| compound | symmetry | system | functional | result |
|---|---|---|---|---|
| Mg6Ir2Zn | P42/mnm | 193Ir Mössbauer spectroscopy | r2SCAN | iridium quadrupole splitting Δ -0.89 mm/s; electric field gradient V_zz at Ir -5.39 ×10²¹ V/m²; η of the EFG at Ir 0.66 |
| KAu(SO4)2 | C2/c | 197Au Mössbauer spectroscopy | r2SCAN | gold quadrupole splitting Δ 0.57 mm/s; electric field gradient V_zz at Au 5.27 ×10²¹ V/m²; η of the EFG at Au 0.33 |
| Y3Mg3AuAl2 | P-62m | 197Au Mössbauer spectroscopy | r2SCAN | gold quadrupole splitting Δ 0.26 mm/s; electric field gradient V_zz at Au 2.42 ×10²¹ V/m²; η of the EFG at Au 0.00 |
| Au2AgGa | P4/mmm | 197Au Mössbauer spectroscopy | r2SCAN | gold quadrupole splitting Δ 0.06 mm/s |
| NdAuPb | P63/mmc | 197Au Mössbauer spectrum | r2SCAN | gold quadrupole splitting Δ 2.13 mm/s; electric field gradient V_zz at Au 20.0 ×10²¹ V/m²; η of the EFG at Au 0.00 |
| K2IrTe3O12 | C2/m | 193Ir Mössbauer spectroscopy | r2SCAN | iridium quadrupole splitting Δ 3.82 mm/s; electric field gradient V_zz at Ir 22.5 ×10²¹ V/m²; η of the EFG at Ir 0.79 |
| Cs3RbAu6S5 | P31m | 197Au Mössbauer spectroscopy | r2SCAN+rVV10 | gold quadrupole splitting Δ -5.82 mm/s; electric field gradient V_zz at Au -54.8 ×10²¹ V/m²; η of the EFG at Au 0.10 |
| MgIrPd2B | P4/mmm | 193Ir Mössbauer spectroscopy | r2SCAN | iridium quadrupole splitting Δ -3.51 mm/s; electric field gradient V_zz at Ir -22.7 ×10²¹ V/m²; η of the EFG at Ir 0.00 |